First-principles data

Task: estimate the PBE result for rutile tantalum(IV) oxide.
Answer: density of electronic states g(E) within roughly 0.2 eV on either side of the Fermi level 0.405 states/eV per atom

Q: What does PBEsol give for Ni₆SbTe₂ (I4mm) (sheared by +1.12% between the [001] and [100] axes)?
A: The density of electronic states g(E) within roughly 0.2 eV on either side of the Fermi level is 0.706 states/eV per atom, the strain-induced change in total energy is 0.340 meV/atom and the τ_shear is 0.647 GPa.

Task: estimate the PBEsol result for LaSi2 (P6/mmm).
Answer: density of electronic states g(E) within roughly 0.2 eV on either side of the Fermi level 0.697 states/eV per atom and mean Fermi speed 5.872 10⁵ m/s

Task: estimate the PBE+SOC result for C₅Nb₄V (R-3m) (under 2 GPa pressure).
Answer: density of electronic states g(E) within roughly 0.2 eV on either side of the Fermi level 0.422 states/eV per atom

Q: What does LDA give for Co₂FP (R-3m)?
A: The density of electronic states g(E) within roughly 0.2 eV on either side of the Fermi level is 0.691 states/eV per atom and the mean Fermi speed is 2.723 10⁵ m/s.

Task: estimate the revPBE result for AsSTe₂Y₂ (P-3m1).
Answer: density of electronic states g(E) within roughly 0.2 eV on either side of the Fermi level 0.845 states/eV per atom

Q: What does r²SCAN give for β-GaNi?
A: The density of electronic states g(E) within roughly 0.2 eV on either side of the Fermi level is 0.408 states/eV per atom and the mean Fermi speed is 7.323 10⁵ m/s.

Q: What does rev-vdW-DF2 give for B₂CoV (I-4m2) (under 5 GPa pressure)?
A: The density of electronic states g(E) within roughly 0.2 eV on either side of the Fermi level is 0.486 states/eV per atom.

Q: What does PBE give for ordered PtS₀.₅Se₁.₅ (Cm) ((100) biaxial strain, ε = +1.6%)?
A: The density of electronic states g(E) within roughly 0.2 eV on either side of the Fermi level is 0.195 states/eV per atom.

Task: estimate the WC result for AlGaNSb (P-6m2) (remark: doubtful).
Answer: density of electronic states g(E) within roughly 0.2 eV on either side of the Fermi level 0.231 states/eV per atom

Task: estimate the PBEsol result for Co₂Fe₅MnNi₂ (P4/mmm) (-3% [100] uniaxial strain, lateral dimensions fixed).
Answer: density of electronic states g(E) within roughly 0.2 eV on either side of the Fermi level 1.282 states/eV per atom, spin polarization P close to the Fermi level -43.72 %, largest atomic spin magnetic moment 2.619 μB and uniaxial normal stress (compression negative) -6.826 GPa

Q: What does PBE give for S₄VW (P-6m2)?
A: The density of electronic states g(E) within roughly 0.2 eV on either side of the Fermi level is 0.253 states/eV per atom, the spin polarization P close to the Fermi level is -44.64 % and the largest atomic spin magnetic moment is 1.000 μB.

Task: estimate the PBE+SOC result for Si3CGe2 (Imm2) (+4.5% biaxial strain in the (001) plane).
Answer: density of electronic states g(E) within roughly 0.2 eV on either side of the Fermi level 0.080 states/eV per atom

Q: What does GFN1-xTB (tight binding) give for C₃GeSi₃Sn (P3m1) (uniaxial strain ε = +1% along [1-100])?
A: The density of electronic states g(E) within roughly 0.2 eV on either side of the Fermi level is 0.081 states/eV per atom, the strain-induced change in total energy is 0.646 meV/atom and the uniaxial normal stress (compression negative) is 1.942 GPa.

Task: estimate the PBEsol result for NbSe₅Ta (Pm).
Answer: density of electronic states g(E) within roughly 0.2 eV on either side of the Fermi level 0.605 states/eV per atom

Q: What does PBEsol give for Al₅Rh₄Ru (P4/m)?
A: The density of electronic states g(E) within roughly 0.2 eV on either side of the Fermi level is 0.158 states/eV per atom.

Q: What does PBE+D3(BJ) give for AlNbSb2Cl2 (P2/m)?
A: The density of electronic states g(E) within roughly 0.2 eV on either side of the Fermi level is 0.612 states/eV per atom.

Q: What does r2SCAN+rVV10 give for Co₃FeMnNi₃ (P-4m2)?
A: The density of electronic states g(E) within roughly 0.2 eV on either side of the Fermi level is 0.602 states/eV per atom, the spin polarization P close to the Fermi level is -47.17 % and the largest atomic spin magnetic moment is 3.605 μB.

Task: estimate the PBE+D3(BJ) result for NbSSe (R3m).
Answer: density of electronic states g(E) within roughly 0.2 eV on either side of the Fermi level 0.887 states/eV per atom and mean Fermi speed 2.314 10⁵ m/s

Task: estimate the r²SCAN result for alpha-titanium (P6₃/mmc).
Answer: density of electronic states g(E) within roughly 0.2 eV on either side of the Fermi level 0.901 states/eV per atom and mean Fermi speed 3.166 10⁵ m/s

Task: estimate the PBE result for GdHgMgPt (F-43m) (under 3 GPa pressure).
Answer: density of electronic states g(E) within roughly 0.2 eV on either side of the Fermi level 0.598 states/eV per atom, spin polarization P close to the Fermi level -4.52 % and largest atomic spin magnetic moment 6.964 μB

Q: What does WC give for AlCHf₃ (Pm-3m)?
A: The density of electronic states g(E) within roughly 0.2 eV on either side of the Fermi level is 0.486 states/eV per atom.

Task: estimate the LDA result for Si₄TaWZr₂ (Pmmm).
Answer: density of electronic states g(E) within roughly 0.2 eV on either side of the Fermi level 0.573 states/eV per atom

Task: estimate the PBEsol result for AgIn₂NiPd (P3m1) ((0001) biaxial strain, ε = -0.75%).
Answer: density of electronic states g(E) within roughly 0.2 eV on either side of the Fermi level 0.517 states/eV per atom, strain-induced change in total energy 1.462 meV/atom and average in-plane normal stress (+ tensile, − compressive) -1.626 GPa

Q: What does PBEsol give for titanium nickelide (P4/mmm)?
A: The density of electronic states g(E) within roughly 0.2 eV on either side of the Fermi level is 1.320 states/eV per atom and the mean Fermi speed is 3.513 10⁵ m/s.

Q: What does LDA give for Al₃Co (Pm-3m) (uniaxial strain ε = -1.2% along [111])?
A: The density of electronic states g(E) within roughly 0.2 eV on either side of the Fermi level is 0.377 states/eV per atom, the strain-induced change in total energy is 1.197 meV/atom and the uniaxial normal stress (compression negative) is -2.474 GPa.

Q: What does RPBE give for CoRh (P2₁/m) (cell parameters taken from CoFe)?
A: The density of electronic states g(E) within roughly 0.2 eV on either side of the Fermi level is 1.245 states/eV per atom, the spin polarization P close to the Fermi level is -3.34 % and the largest atomic spin magnetic moment is 1.793 μB.

Q: What does PBE give for NiZr₂ (I4/mcm)?
A: The density of electronic states g(E) within roughly 0.2 eV on either side of the Fermi level is 1.026 states/eV per atom.

Q: What does PBE give for NbTi (R-3m)?
A: The density of electronic states g(E) within roughly 0.2 eV on either side of the Fermi level is 1.634 states/eV per atom and the mean Fermi speed is 3.918 10⁵ m/s.

Q: What does SCAN give for Al₃CuIr (P3m1) (cell parameters taken from CoCuAl₃)?
A: The density of electronic states g(E) within roughly 0.2 eV on either side of the Fermi level is 0.182 states/eV per atom.

Q: What does r²SCAN give for AgMo (P2₁/m)?
A: The density of electronic states g(E) within roughly 0.2 eV on either side of the Fermi level is 0.492 states/eV per atom.

Q: What does PBE give for GePb (P6₃mc)?
A: The density of electronic states g(E) within roughly 0.2 eV on either side of the Fermi level is 0.179 states/eV per atom and the mean Fermi speed is 3.959 10⁵ m/s.